According to r2SCAN+rVV10, CsTl7(TeO3)4 (P1) has a volumetric mass density of 7.49 g cm⁻³, an E_hull (compound itself excluded from the hull) of 9 meV per atom and a cohesive energy of 3.65 eV atom⁻¹.
According to DFT-PBEsol, hexagonal ReSn2P2 (P-6m2, #187) has a V/N of 20.5 Å³ per atom.
According to DFT-r2SCAN, orthorhombic YCdInSn (Pmmm, #47) has a magnetic moment per atom of 0.00 μ_B/atom.
According to r2SCAN+rVV10, monoclinic La4GeI5 (C2/m, #12) has a V/N of 38.3 Å³ per atom.
Experiment gives WS2 (R3m) a density of 7.73 g/cm³ (3R). At the r2SCAN+D4 level, 3R-tungsten(IV) sulfide shows a volumetric mass density of 7.53 g cm⁻³ and an E_hull (compound itself excluded from the hull) of -920 meV per atom.
At the HSE06+D3 level, tetragonal NaAlSe2 (I4/mcm, #140) shows a magnetic moment per atom of 0.00 μ_B/atom.
At the Boltzmann equation in PET-MAD, on a structure that the potential relaxed and DFT didn't level, rhombohedral NaGaGeP2 (R3m, #160) (temperature: 300) shows a proportion of lattice thermal conductivity due to interband phonon tunnelling at room temperature (Boltzmann transport, machine-learned interatomic potential) of 2 %, a 4-phonon scattering normalised by total scattering for heat-transporting modes at room temperature (phonon Boltzmann equation, MLFF) of 15 % and a Λ50 at room temperature (phonon BTE, MLIP) of 23.6 nm.
According to a constant relaxation time in r2SCAN, cubic Ba2ZnCl6 (Fm-3m, #225) (temperature: 600, doping: 21) has a thermopower at 600 K for electron doping of 10²¹ cm⁻³ within the constant scattering time approximation of -51 μV K⁻¹ and a thermopower at 600 K for hole doping of 10²¹ cm⁻³ within the constant scattering time approximation of 184 μV K⁻¹.
At the DFT-r2SCAN level, orthorhombic K2SnO2 (P212121, #19) shows a volumetric mass density of 3.50 g cm⁻³, an E_hull (compound itself excluded from the hull) of -12 meV per atom and a cohesive energy of 3.69 eV atom⁻¹.
According to DFT-PBE, monoclinic Rb3HfAsS2 (Cm, #8) has a magnetic moment per atom of 0.00 μ_B/atom.
At the DFT-r2SCAN level, RaSn5 (P6/mmm) shows a V/N of 31.6 Å³ per atom.
At the DFT-r2SCAN level, orthorhombic SrNdInO4 (Cmc21, #36) shows a volumetric mass density of 6.30 g cm⁻³.